r2SCAN meta-GGA gives the Ta_Si defect in zinc-blende Ge0.5Si0.5 (F-43m) (ordered structure, charge state +1, off-center Ta resembling an interstitial–vacancy pair) a distance r(Ta–Si) to the nearest Si (counting atoms neighbouring Ta or its initial position) of 2.48 Å, a Ta–Si stretching force constant for the nearest Si among the neighbors of Ta and of its initial site of 8.8 eV/Å², a length of each of the 2 shortest Ta–Ge contacts, counting neighbors of Ta and of its unrelaxed position of 2.59 Å, a Ta–Ge bond-stretching force constant k (2 closest Ge among the neighbours of Ta and of its original site) of 6.4 eV/Å², a Ta–Si distance for the 2nd to 3rd nearest Si atoms among the neighbors of Ta and of its initial site of 2.60 Å and a Ta–Si bond-stretching force constant k (2nd–3rd closest Si among the neighbours of Ta and of its original site) of 5.3 eV/Å².
rev-vdW-DF2 gives NO* dissociation to N* and O* on the Al/Rh-terminated RhAl(110) surface a stretched N-O bond length in the TS geometry (bond breaking) of 1.88 Å, a ν_imag of the transition state (magnitude, slab frozen) of 319 cm^-1, a total net Bader charge of the adsorbed species in the TS geometry of -1.95 e and a ZPE(TS) − ZPE(reactant state) of -0.05 eV.
CCSD(T) with measured sublimation enthalpies gives the reaction MoO2(acac)2(g) + CH3CH(CH3)OH(g) → Mo(s) + CH3C(CH3)O(g) + 4 CH3CHO(g) + 2 CO(g) (acac: acetylacetonate) a ΔH_rxn(298 K) of 3.94 eV.
LAK on r2SCAN geometries gives an O atom (neighbours In at 2.05 Å (which has 4 O), Zn at 2.12 Å (4 O), Zn at 2.14 Å (5 O), Zn at 2.19 Å (5 O); 2.74 Å from the defect) at an O vacancy (charge 0; the missing O was bonded to 1 In and 3 Zn; nearest metals In at 1.7 Å, Zn at 1.8 Å, Zn at 1.9 Å, Zn at 2.3 Å and Zn at 3.4 Å) in amorphous In-Zn oxide (In:Zn = 1:3) (remark: such values missed their lab check; a learned potential made the glass; the sign means little, as η is near 1) a NQCC C_Q for ¹⁷O of -2.96 MHz and an EFG asymmetry parameter η of 0.97.